Calculated properties

With DFT (r2SCAN), we obtain for the Ti<sub>3</sub>VMo (10-3) surface (P2<sub>1</sub>/m) a workfunction of 4.32 eV.

Calculations on the (110) surface of Sc3AlO (Pm-3m) with DFT (r2SCAN) yield a workfunction of 2.82 eV.

With DFT (r2SCAN), we obtain for the Hf<sub>4</sub>CN<sub>3</sub> (01-18) surface (R-3m) a workfunction of 2.33 eV.

Calculations on the Sm<sub>2</sub>Rh<sub>3</sub>Zn (20-25) surface (R-3m) with DFT (r2SCAN) yield a workfunction of 3.49 eV.

Calculations on the (001) surface of ε1-Cu3Ge (Pmmn) with DFT (r2SCAN) yield a workfunction of 4.63 eV. Measurements on Cu3Ge (Pmmn) find a work function of 4.47 eV (epitaxial film on sapphire, average value, Kelvin probe force microscopy).

With DFT (r2SCAN), we obtain for the Mg<sub>2</sub>Ag<sub>6</sub>Ga<sub>3</sub> (012) surface (P-1) a workfunction of 4.30 eV.

Calculations on the Li<sub>2</sub>BaPt<sub>3</sub> (11-21) surface (P6/mmm) with DFT (r2SCAN) yield a workfunction of 3.39 eV.

With DFT (r2SCAN), we obtain for the Fe<sub>19</sub>Si<sub>12</sub>O<sub>48</sub> (100) surface (P-1) a workfunction of 5.35 eV.

With DFT (r2SCAN), we obtain for the Y<sub>2</sub>NiIn<sub>2</sub>Sn<sub>4</sub> (151) surface (Cmmm) (no spin) a workfunction of 4.01 eV.

With r2SCAN+rVV10, we obtain for the (105) surface of La2GeS (I41/amd) a workfunction of 3.05 eV.